First-principles data

B11 TiAu, neutral antisite titanium on the gold sublattice (Ti_Au), 32-atom cell | GGA-PBE | density of states within about 0.4 eV of the Fermi level 0.786 states/eV per atom
Mo1 Se2 Te2 Ti1 in No. 187, arsenic on the selenium site (As_Se), under -0.8% of biaxial strain in the (0001) plane (on the ordered crystal's own axes), 1 in 8 | LDA (remark: doubtful: the average over energy may be far from the value at the Fermi level itself, and can even change the other way) | density of states within about 0.4 eV of the Fermi level 0.622 states/eV per atom
Co3Cu in Pm-3m | GGA-PBE | density of states within about 0.4 eV of the Fermi level 1.123 states/eV per atom | spin polarisation near the Fermi level -71.78 % | largest spin moment on one atom 1.752 μB | energy of mixing from Co and Cu in the Fm-3m structure 112.9 meV/atom
Ni3 O12 Ti1 Y4 in No. 2 | r2SCAN+rVV10 | density of states within about 0.4 eV of the Fermi level 0.094 states/eV per atom | spin polarisation near the Fermi level 79.44 % | largest spin moment on one atom 1.503 μB
Hf3Zr2N5 in R-3m | r2SCAN+SOC | density of states within about 0.4 eV of the Fermi level 0.294 states/eV per atom
Pd1 S6 Ta2 in No. 12, phosphorus on the sulfur site (P_S) (site 1 of 3), 1 in 18 | LDA | density of states within about 0.4 eV of the Fermi level 0.233 states/eV per atom
Al2 Ga4 N3 Sb3 in No. 6 | r²SCAN | density of states within about 0.4 eV of the Fermi level 0.199 states/eV per atom
C2 Nb1 Ta1 in No. 25 | LAK | density of states within about 0.4 eV of the Fermi level 0.711 states/eV per atom